First-principles data

formula; symmetry; method; cohesive energy [eV/atom]
F2 H1 Na3; #164; AFQMC; 3.299